First-principles data

With PW91, we obtain for monoclinic ordered BaZn0.25Cd0.75OSe (Pm) a hole mass (harmonic mean over directions) of 0.421 m_e. Calculations on rhombohedral NaInF4 (R-3m) with DFT-PBE (remark: doubtful) yield a hole mass (harmonic mean over directions) of 4.978 m_e. Calculations on In2Ga2Se3Te (Pm) with PBE+D3(BJ) (remark: doubtful: the gap is so narrow that the bands may be inverted) yield a hole mass (harmonic mean over directions) of 0.124 m_e. With DFT (LDA), we obtain for BaSeS (Cc) (remark: doubtful) a hole mass (harmonic mean over directions) of 1.261 m_e. With r2SCAN+rVV10, we obtain for monoclinic ordered As2S1.5Se1.5 (Cm) (remark: doubtful) a hole mass (harmonic mean over directions) of 0.352 m_e. With DFT-PBE, we obtain for trigonal ordered Sn0.5Si0.5C (P3m1) a hole mass (harmonic mean over directions) of 0.459 m_e, a shear modulus (Hill average) of 114.4 GPa, a Young's modulus (Hill average) of 276.1 GPa, an elastic constant C11 of 318.2 GPa and an elastic constant C12 of 84.66 GPa. With mBJ, we obtain for tetragonal Zr2PbSiO8 (I-4m2) (remark: doubtful) a hole mass (harmonic mean over directions) of 1.701 m_e. With PBE+D3, we obtain for a sheet of BiSbTe3 (C2/m) (1 layer) a hole mass (harmonic mean over directions) of 0.726 m_e. Calculations on trigonal K3NaTeSO8 (P3m1) with PBE+D3(BJ) (remark: doubtful) yield a hole mass (harmonic mean over directions) of 5.377 m_e. Calculations on cubic BaSrZnTeO6 (F-43m) with PBEsol+U (remark: doubtful) yield a hole mass (harmonic mean over directions) of 1.045 m_e. Calculations on trigonal ordered Ge0.25Sn0.25Si0.5O2 (P3) with DFT-PBEsol (remark: doubtful) yield a hole mass (harmonic mean over directions) of 3.111 m_e. Calculations on BaSr2Sc2S6 (I4mm) with DFT-PBE yield a hole mass (harmonic mean over directions) of 0.590 m_e. With r2SCAN+D3(BJ), we obtain for Ga2TeSe (P63mc) a hole mass (harmonic mean over directions) of 0.206 m_e. With PBE+D3(BJ), we obtain for trigonal ordered AlTe0.25S0.25Se0.5 (P3m1) a hole mass (harmonic mean over directions) of 0.310 m_e, a shear modulus (Hill average) of 18.73 GPa, a Young's modulus (Hill average) of 46.75 GPa, a highest zone-centre vibration of the computed cell of 461.6 cm⁻¹ and an energy of mixing from Al2TeSe and Al2SSe in the P-6m2 structure of 20.75 meV/atom. Calculations on an isolated sheet of tetragonal AuBr (P42/ncm) (3 layers thick) with rev-vdW-DF2 (remark: doubtful) yield a hole mass (harmonic mean over directions) of 0.432 m_e. Calculations on HfSn5C6 (P31m) with DFT-PBEsol (remark: doubtful) yield a hole mass (harmonic mean over directions) of 0.434 m_e. Calculations on rhombohedral ordered Al0.5Ga0.5InO3 (R3) with DFT-PBE yield a hole mass (harmonic mean over directions) of 1.800 m_e, a shear modulus (Hill average) of 79.89 GPa, a Young's modulus (Hill average) of 205.6 GPa, a highest zone-centre vibration of the computed cell of 629.5 cm⁻¹, an energy of mixing from AlInO3 and GaInO3 in the R3c structure of 4.334 meV/atom and a Poisson's ratio (Hill average) of 0.287. Calculations on an isolated sheet of monoclinic ordered GeS0.5Se0.5 (P21/m) (4 layers thick) with DFT (LDA) (remark: doubtful) yield a hole mass (harmonic mean over directions) of 0.476 m_e. Calculations on an isolated sheet of beta-ZrNCl (2 layers thick) with r2SCAN+rVV10 yield a hole mass (harmonic mean over directions) of 1.425 m_e. With DFT (LDA), we obtain for an isolated sheet of orthorhombic GeS (4 layers thick) (remark: doubtful) a hole mass (harmonic mean over directions) of 2.616 m_e. Calculations on monoclinic ordered BiSbSe1.5Te1.5 (Pm) with PBE+D3(BJ) (remark: doubtful: the gap is so narrow that the bands may be inverted) yield a hole mass (harmonic mean over directions) of 0.149 m_e. Calculations on Cs3TlSn2Cl12 (P-4m2) with DFT-PBEsol (remark: doubtful) yield a hole mass (harmonic mean over directions) of 1.706 m_e. With DFT-PBEsol, we obtain for monoclinic ordered In0.5Al0.5As (Cm) a hole mass (harmonic mean over directions) of 0.130 m_e. Calculations on a sheet of Sb2Se3 (Pnma) (2 layers) with PBE+D3(BJ) yield a hole mass (harmonic mean over directions) of 0.799 m_e.